First-principles data

Ca3HfZr2N6 [C2/m], germanium dopant on a nitrogen site (next to 3 Ca, 2 Hf and 1 Zr), 1-in-18 replacement | r²SCAN | lattice constant a: 14.90 Å | lattice constant b: 3.344 Å | lattice constant c: 6.845 Å | mean distance from the doped site to its 6 nearest neighbours: 2.587 Å | change in volume per atom: 3.920 %
TiPt3CuAg [Pm] | PET-OMAD-S (machine-learned potential) | volume: 14.6 Å³ per atom
LuCo3B2 [P6/mmm] | r²SCAN+rVV10 | density of states within about 0.4 eV of the Fermi level: 0.561 states/eV per atom
BaMgAsF [P4/nmm], (1 0 0) surface, thickness t = 13.1 Å | N12-SX | calculated smallest direct gap: 2.105 eV
chalcopyrite cadmium germanium diarsenide, phosphorus dopant on an arsenic site, 1-in-16 replacement | HSE | calculated widest gap near the Fermi level: 0.511 eV | calculated gap between filled and empty levels: 0.511 eV; vs measured: undoped CdGeAs2 (I-42d): band gap 0.53 eV
Co2GaGe [Fm-3m] | r²SCAN-L | magnetic moment: 0.32 μB per atom
InGaAlP3 [Pm] | HSE | calculated widest gap near the Fermi level: 2.172 eV | calculated gap between filled and empty levels: 2.172 eV
Sc4Rh7Ge6 [Im-3m], aluminum dopant on a germanium site, 1-in-12 replacement | GGA-PBEsol | density of states within about 0.4 eV of the Fermi level: 0.454 states/eV per atom
HgZnSe2 [Pna21], (1 0 0) surface, thickness t = 3.6 Å | GGA-PBEsol | surface energy: 0.23 J/m²
Ba4Au3 [P-1] | GGA-PBEsol (remark: doubtful: it relaxed to a cell whose proportions differ from the given one's by over 8%) | volume: 39.8 Å³ per atom
Ti3N [R-3c], neutral Ti vacancy, 32-atom cell, Ti-rich | PET-MAD-S 1.6 (machine-learned potential) | formation energy: 3.51 eV
Ga3N2P [P3m1], (11-20) surface, thickness t = 8.5 Å | GGA-PBEsol | electron affinity: 4.46 eV
ScPt3Al2 [P63/mmc], (10-10) surface, thickness t = 7.4 Å | r²SCAN | work function: 4.53 eV
Y4Zn3Al [Pmmm], neutral Al vacancy, 32-atom cell | HSEsol | density of states within about 0.4 eV of the Fermi level: 0.650 states/eV per atom
Sr2SO5 [C2] | r²SCAN | bulk modulus: 61 GPa
Sc3CoCu2 [P4/mmm], (1 0 1) surface, thickness t = 9.0 Å | GGA-PBEsol | density of states within about 0.2 eV of the Fermi level: 0.939 states/eV per atom | spin polarisation near the Fermi level: 1.97 % | largest spin moment on one atom: 0.231 μB
InSb3Se6 [P21/m], (010) surface, 4.1 Å film | HSEsol | calculated band gap: 1.87 eV
SrCa2N2 [P-3m1], (11-20) surface, thickness t = 11.8 Å | r²SCAN | surface energy: 1.10 J/m²
CaZnGe [P-62m], (10-10) surface, thickness t = 17.9 Å | HSE (remark: doubtful: it includes the strain energy of another functional's geometry) | surface energy: 1.08 J/m²
CdHg3S2Te2 [R3m] | GGA-PBEsol | elastic constant C44: 11.68 GPa | Poisson's ratio (Hill average): 0.366 | longitudinal speed of sound in a polycrystal: 3.024 km/s | transverse speed of sound in a polycrystal: 1.388 km/s | elastic Debye temperature: 150.5 K
Mg6AuZn [I4/mmm] | GGA-PBEsol | density of states within about 0.2 eV of the Fermi level: 0.348 states/eV per atom | shear modulus (Hill average): 16.31 GPa | Young's modulus (Hill average): 43.94 GPa | elastic constant C11: 90.22 GPa | elastic constant C12: 14.25 GPa | elastic constant C13: 46.52 GPa
Al4NPAs2 [Pmm2], sulfur dopant on a nitrogen site, 1-in-4 replacement | OFR2 | density of states within about 0.4 eV of the Fermi level: 0.091 states/eV per atom
Rb2As3 [Fmmm], neutral arsenic vacancy (site 2 of 2), 30-atom supercell | DD-r²SCANH (remark: doubtful) | calculated widest gap near the Fermi level: 0.834 eV
WNi2Cu [P4/mmm], (1 1 0) surface, thickness t = 5.6 Å | GGA-PBEsol | work function: 4.77 eV
GaTaO4 (gallium orthotantalate) [I41md], neutral tantalum antisite on the gallium site, 48-atom cell, μ_i = μ_i(pure element) | GGA-PBEsol | formation energy: -1.54 eV
La2ScZn [P4mm], (1 1 0) surface, thickness t = 10.0 Å | LDA (remark: doubtful: it includes the strain energy of another functional's geometry) | surface energy: 0.97 J/m²
CrCu8 [I4/mmm], (0 0 1) surface, thickness t = 7.3 Å | r²SCAN | mean distance to the nearest neighbour: 2.484 Å | distance between the film's outermost nuclei: 5.816 Å | shortest distance between two atoms: 2.449 Å
NbWMo2Se8 [Cm], neutral hydrogen interstitial, 24-atom cell, μ_i = μ_i(pure element) | r²SCAN+rVV10 | formation energy: 0.65 eV
majindeite (Mg2Mo3O8), lanthanum dopant on a molybdenum site, 1-in-6 replacement | HSE (remark: doubtful: it includes the strain energy of another functional's geometry) | substitution energy: 0.22 eV
NaBeP [P63/mmc], (11-20) surface, thickness t = 7.3 Å | SOGGA | electron affinity: 2.90 eV
IrNiO4 [I41md] | r²SCAN (remark: doubtful) | shear modulus (Hill average): 93.92 GPa | Young's modulus (Hill average): 247.5 GPa | elastic constant C11: 453.3 GPa | elastic constant C12: 49.59 GPa | elastic constant C13: 151.1 GPa | elastic constant C33: 434.2 GPa
V8Pd [I4/mmm] | MACE-MPA-0 (machine-learned potential) | shear modulus (Hill average): 50.54 GPa | Young's modulus (Hill average): 139.1 GPa | elastic constant C11: 278.8 GPa | elastic constant C12: 146.1 GPa | elastic constant C13: 143.8 GPa | elastic constant C33: 261.6 GPa